First-principles data

InHOSe [P21/m] by HSE06 (remark: doubtful) => hole conductivity effective mass (directional harmonic mean) 0.479 m₀